Calculated properties

Calculations on CoIr in P-3m1 with PBEsol yield a volume per atom of 12 A^3/atom.